Simulation summary

Calculations on TaNb5Ir2 [P-4m2] with DFT (r2SCAN) yield a smallest niobium–niobium separation d_min of 2.56 angstrom, a shortest Ta–Nb bond length of 2.58 angstrom and a shortest Ta–Ir bond length of 2.87 angstrom. Calculations on monoclinic C8H6N2S6 [P21/c] with r²SCAN+rVV10 yield a shortest C–H bond length of 1.09 angstrom, a shortest C–N bond length of 1.37 angstrom, a smallest carbon–carbon separation d_min of 1.38 angstrom and a shortest C–S bond length of 1.64 angstrom. With DFT (r2SCAN), we obtain for tetragonal AcRhAsN [P4/nmm] a shortest As–N bond length of 1.90 angstrom, a shortest Rh–As bond length of 2.44 angstrom and a shortest Ac–N bond length of 2.52 angstrom. With DFT (r2SCAN), we obtain for MnNi5 [Amm2] a smallest nickel–nickel separation d_min of 2.44 angstrom and a shortest Mn–Ni bond length of 2.50 angstrom. With r²SCAN+rVV10, we obtain for monoclinic K2EuP2S7 [C2] a shortest P–S bond length of 2.00 angstrom, a shortest Eu–S bond length of 2.89 angstrom and a shortest K–S bond length of 3.16 angstrom. Calculations on monoclinic Ca3(PO4)2 [P21/c] with DFT (r2SCAN) yield a shortest P–O bond length of 1.53 angstrom and a shortest Ca–O bond length of 2.26 angstrom. With DFT (r2SCAN), we obtain for tetragonal V4Mo3Fe [P4/mmm] a shortest V–Fe bond length of 2.59 angstrom and a shortest V–Mo bond length of 2.62 angstrom. Calculations on hexagonal Ta2BSb [P63/mmc] with DFT (r2SCAN) yield a shortest Ta–B bond length of 2.29 angstrom and a shortest Ta–Sb bond length of 2.86 angstrom. With r²SCAN+rVV10, we obtain for triclinic C18H18Cl2F4N2Pd [P-1] a shortest H–C bond length of 1.08 angstrom, a shortest N–C bond length of 1.29 angstrom, a shortest C–F bond length of 1.35 angstrom, a shortest N–Pd bond length of 2.03 angstrom and a shortest Pd–Cl bond length of 2.32 angstrom. Calculations on trigonal Ba2Se [P-3m1] with r²SCAN+rVV10 yield a shortest Ba–Se bond length of 3.29 angstrom. Calculations on triclinic Ag2Te2Se3 [P-1] with r²SCAN+rVV10 yield a shortest Ag–Se bond length of 2.55 angstrom and a shortest Te–Se bond length of 2.75 angstrom. With DFT (r2SCAN), we obtain for rhombohedral NaIrF6 [R-3] a shortest Ir–F bond length of 1.89 angstrom and a shortest Na–F bond length of 2.28 angstrom. Calculations on rhombohedral LaScAu4Zn2 [R-3m] with DFT (r2SCAN) yield a shortest Au–Zn bond length of 2.72 angstrom, a shortest Sc–Au bond length of 2.77 angstrom and a shortest La–Au bond length of 3.12 angstrom. Calculations on CaMgB2O5 [P21/c] with DFT (r2SCAN) yield a shortest B–O bond length of 1.35 angstrom, a shortest Mg–O bond length of 2.06 angstrom and a shortest Ca–O bond length of 2.34 angstrom. Calculations on Ni15CuAl4 [P4/mmm] with DFT (r2SCAN) yield a shortest Ni–Cu bond length of 2.48 angstrom, a smallest nickel–nickel separation d_min of 2.48 angstrom and a shortest Ni–Al bond length of 2.49 angstrom. With r²SCAN+rVV10, we obtain for rhombohedral Na4Y3SbTe8 [R-3m] a shortest Sb–Te bond length of 3.07 angstrom, a shortest Y–Te bond length of 3.09 angstrom and a shortest Na–Te bond length of 3.21 angstrom. With r²SCAN+rVV10, we obtain for Cs3KNp2Te6 [C2/m] a shortest Np–Te bond length of 3.08 angstrom, a shortest K–Te bond length of 3.41 angstrom and a shortest Cs–Te bond length of 3.65 angstrom. With DFT (r2SCAN), we obtain for CdPtSbO6 [P-31c] a shortest Pt–O bond length of 1.98 angstrom, a shortest Sb–O bond length of 2.00 angstrom and a shortest Cd–O bond length of 2.31 angstrom. Calculations on monoclinic C13H16O3 [P21] with r²SCAN+rVV10 yield a shortest H–O bond length of 0.98 angstrom, a shortest C–H bond length of 1.08 angstrom, a shortest C–O bond length of 1.22 angstrom and a smallest carbon–carbon separation d_min of 1.39 angstrom. With DFT (r2SCAN), we obtain for hexagonal V6Zn2C [P-62m] a shortest V–C bond length of 2.16 angstrom and a shortest V–Zn bond length of 2.57 angstrom. Calculations on orthorhombic ZrTi2NiIr2Al3 [Amm2] with DFT (r2SCAN) yield a shortest Ni–Al bond length of 2.39 angstrom, a shortest Ir–Al bond length of 2.60 angstrom, a shortest Ti–Ir bond length of 2.65 angstrom and a shortest Zr–Ir bond length of 2.76 angstrom. With DFT (r2SCAN), we obtain for hexagonal BaAu6Sn4 [P-6] a shortest Au–Sn bond length of 2.68 angstrom and a shortest Ba–Au bond length of 3.53 angstrom. Calculations on orthorhombic ScOsB2 [Pnma] with DFT (r2SCAN) yield a smallest boron–boron separation d_min of 1.75 angstrom, a shortest Os–B bond length of 2.17 angstrom and a shortest Sc–B bond length of 2.48 angstrom. Calculations on rhombohedral Ni2ScAsO6 [R3] with r²SCAN+U yield a shortest As–O bond length of 1.82 angstrom, a shortest Ni–O bond length of 2.02 angstrom and a shortest Sc–O bond length of 2.03 angstrom.